DFT results

CdZn4Te4S (Imm2); HSE06+SOC; undoped conductivity over relaxation time (900 K): 4.5e-05 ×10¹⁸ per Ω m s